1. AgSbF4 (space group P4/mmm): r²SCAN lowest zone-centre optic mode frequency (negative when imaginary) -202.9 cm^-1, average high-frequency dielectric constant 3.395, polarization-averaged long-wavelength refractive index 1.843, birefringence Δn (ne − no) -0.077
2. tetragonal AuRhIn2 (space group P4/mmm): optB86b-vdW calculated energy band gap 0.00 eV
3. Al4P3As (space group R3m): PET-OMat-S (machine-learned potential) elastic stiffness coefficient c44 39.78 GPa, VRH Poisson's ratio 0.259, theoretical Vickers hardness (Hv, empirical model) 6.805 GPa, aggregate compressional wave velocity VP 7.213 km/s, transverse sound velocity vt of the polycrystalline aggregate 4.116 km/s, Debye temperature from elastic constants 489.6 K
4. orthorhombic Sr2AgCd (space group Amm2): HSE06 lowest zone-centre optic mode frequency (negative when imaginary) 68.47 cm^-1
5. monoclinic Cs2Al2As2S (space group C2/m), at a pressure of 6 GPa: PET-OMat-S (machine-learned potential) lowest zone-centre optic mode frequency (negative when imaginary) 56.86 cm^-1
6. NaScRuH6 (space group F-43m): r²SCAN mh* (harmonic average over directions) 5.548 m_e
7. tetragonal RbNaCd2P2 (space group P4mm), cell parameters taken from RbNaMg2P2: HSE06 calculated energy band gap 0.90 eV
8. rhombohedral Cd4S2SeTe (space group R3m), +0.75% axial strain in the [1-100] direction: Stillinger-Weber (force field) lowest zone-centre optic mode frequency (negative when imaginary) 47.18 cm^-1
9. trigonal InAl5P3Sb3 (space group P3m1): r²SCAN (remark: without LO-TO splitting) highest optical phonon frequency at Γ 439 cm^-1
10. cubic Ir2CuTa (space group Fm-3m): HSE06 formation energy per atom -0.55 eV per atom
11. cubic AgScIrPt (space group F-43m): LDA cell volume per atom 15.6 Å^3/atom
12. monoclinic KRbTl2O2 (space group Cm), (010) plane strained biaxially by -2.4%, remaining dimensions unchanged: r2SCAN+D3(BJ) (remark: without LO-TO splitting) highest optical phonon frequency at Γ 388 cm^-1
13. TaNb3Mo4 (space group Pmm2): PET-OMAD-S (machine-learned potential) Hill-averaged shear modulus GH 65.16 GPa, VRH-averaged elastic modulus E 177.2 GPa, VRH Poisson's ratio 0.360, aggregate compressional wave velocity VP 5.321 km/s, transverse sound velocity vt of the polycrystalline aggregate 2.490 km/s, Debye temperature from elastic constants 326.8 K
14. Hf2TiS4Se2 (space group P3m1): r2SCAN+D3(BJ) mh* (harmonic average over directions) 0.197 m_e
15. orthorhombic molybdenum diphosphide (MoP2) (space group Cmc21), +2% isotropic strain within the (100) plane: LDA lowest zone-centre optic mode frequency (negative when imaginary) 212.3 cm^-1
16. tetragonal CaGe2Ir2 (space group I4/mmm): PBEsol cell volume per atom 18.3 Å^3/atom
17. trigonal BaFeAsO6 (space group P312): HSE06 (remark: not the ground state) net spin moment 0.33 μ_B/atom
18. trigonal CaInVF6 (space group P312), -0.75% axial strain in the [0001] direction: HSEsol lowest zone-centre optic mode frequency (negative when imaginary) 53.07 cm^-1
19. trigonal Hf3PtSe8 (space group P-3m1), +0.8% isotropic strain within the (0001) plane: LDA calculated Eg^dir 0.897 eV
20. orthorhombic SrCa3S4 (space group Cmmm): mBJ (remark: doubtful) CBM effective mass 0.51 m_e
21. tetragonal IrCuPt4 (space group I422), cell parameters taken from IrCuAl4: PBEsol c-axis resistivity–mean free path product 7.780 10⁻¹⁶ Ω m²
22. monoclinic Sn5SiAs6 (space group Cm): PET-MAD-S 1.6+D3(BJ) (machine-learned potential) incompressibility 31 GPa
23. CoAuIn3 (space group P3m1): MACE-MPA-0 (machine-learned potential) (remark: without LO-TO splitting) highest optical phonon frequency at Γ 181 cm^-1
24. trigonal beryllium selenide (BeSe) (space group P-3m1): rev-vdW-DF2 energy relative to zinc blende 106.2 meV atom⁻¹
25. orthorhombic cobalt monosilicide (CoSi) (space group Immm), shear strain of +3.38% between the [010] and [001] directions: HISS D(E) averaged from about 0.2 eV below to about 0.2 eV above EF 0.154 states/eV per atom, Fermi velocity averaged over the Fermi surface 6.096 10⁵ m/s, energy relative to the unstrained structure 6.156 meV atom⁻¹, shear component of the stress tensor 5.346 GPa
26. hexagonal RbAgS (space group P-6m2): r²SCAN CBM effective mass 0.13 m_e
27. cubic Ba2ZrSnO6 (space group Fm-3m): r²SCAN (remark: without LO-TO splitting) highest optical phonon frequency at Γ 778 cm^-1
28. rhombohedral LaYPS (space group R3m): PBEsol lowest zone-centre optic mode frequency (negative when imaginary) 124.5 cm^-1, basal-plane resistivity due to electron-phonon scattering at 300 K 15.61 μΩ·cm, phonon-limited electrical resistivity ρc at 300 K 14.24 μΩ·cm, electron-phonon coupling parameter 0.250, electronic mean free path at T = 300 K 11.59 nm
29. hexagonal Hf4AuC2P (space group P-6m2): PBEsol D(E) averaged from about 0.2 eV below to about 0.2 eV above EF 0.411 states/eV per atom, Hill-averaged shear modulus GH 87.29 GPa, VRH-averaged elastic modulus E 226.0 GPa, elastic stiffness coefficient c11 296.8 GPa, elastic stiffness coefficient c12 106.5 GPa, elastic stiffness coefficient c13 131.7 GPa
30. Ca3Zn2Ga (space group P4/mmm), +1% biaxial strain in the (100) plane, other dimensions held: PBEsol (remark: without LO-TO splitting) highest optical phonon frequency at Γ 173 cm^-1
31. rhombohedral Li2TlAsI6 (space group R-3), -1% axial strain in the [0001] direction: r2SCAN+SOC energy relative to the unstrained structure 0.144 meV atom⁻¹, uniaxial stress (tension positive) -0.123 GPa
32. Ti3Ta2NbW3Al3 (space group Imm2): PBEsol Debye temperature from elastic constants 316.7 K